Computed values

* Hf5Nb3 [Pm], at 20 GPa: LDA D(E) averaged from about 0.2 eV below to about 0.2 eV above EF 1.032 states/eV per atom
* BaMgPCl [P4/nmm]: PBEsol D(E) averaged from about 0.2 eV below to about 0.2 eV above EF 0.144 states/eV per atom
* fluorite-type PtAl₂: WC D(E) averaged from about 0.2 eV below to about 0.2 eV above EF 0.390 states/eV per atom, mean Fermi speed 9.975 10⁵ m/s
* Sc₂YN₃ [P-3m1, No. 164]: PBE D(E) averaged from about 0.2 eV below to about 0.2 eV above EF 0.019 states/eV per atom
* TaGe [F-43m, No. 216]: LDA D(E) averaged from about 0.2 eV below to about 0.2 eV above EF 0.845 states/eV per atom, mean Fermi speed 3.774 10⁵ m/s, C11 116.7 GPa, C12 106.1 GPa, C44 -17.93 GPa
* TiIrO₃ [R3c, No. 161], under 5 GPa: PBE+U D(E) averaged from about 0.2 eV below to about 0.2 eV above EF 0.518 states/eV per atom, degree of spin polarisation around EF 87.84 %, maximum atom-resolved spin moment 0.620 μ_B
* layered LiNiO₂ [R-3m, No. 166], under biaxial strain of +0.75% in the (0001) plane: PBE (remark: doubtful: the average over energy may be far from the value at the Fermi level itself, and can even change the other way) D(E) averaged from about 0.2 eV below to about 0.2 eV above EF 0.611 states/eV per atom
* Ti2SiGe [P2/m], +3% biaxial strain in the (001) plane: WC D(E) averaged from about 0.2 eV below to about 0.2 eV above EF 0.587 states/eV per atom
* α-Ti: PBE D(E) averaged from about 0.2 eV below to about 0.2 eV above EF 1.104 states/eV per atom
* TaWO₄, 2D sheet: RPBE (remark: doubtful) D(E) averaged from about 0.2 eV below to about 0.2 eV above EF 0.282 states/eV per atom
* ZrVC₂ [R-3m, No. 166]: r²SCAN+SOC D(E) averaged from about 0.2 eV below to about 0.2 eV above EF 0.435 states/eV per atom, mean Fermi speed 4.122 10⁵ m/s
* TiIrGe₂ [Pmn2₁, No. 31]: SCAN D(E) averaged from about 0.2 eV below to about 0.2 eV above EF 0.563 states/eV per atom
* ordered Ta₁.₅Nb₁.₅Si₂ [Amm2, No. 38], +1.6% (001) biaxial strain, out-of-plane dimension fixed: r2SCAN D(E) averaged from about 0.2 eV below to about 0.2 eV above EF 0.587 states/eV per atom, E(ε) − E(0) 11.81 meV/atom, average in-plane stress (tensile positive) 7.283 GPa
* AgGaSSe [P3m1, No. 156]: optB88-vdW D(E) averaged from about 0.2 eV below to about 0.2 eV above EF 0.400 states/eV per atom
* TaNb₂V₂N₅ [R3m, No. 160], under 8 GPa: PBEsol D(E) averaged from about 0.2 eV below to about 0.2 eV above EF 0.618 states/eV per atom
* TaWN₂ [Imm2, No. 44], +6.75% [100]/[001] shear strain: LAK D(E) averaged from about 0.2 eV below to about 0.2 eV above EF 0.348 states/eV per atom, mean Fermi speed 5.284 10⁵ m/s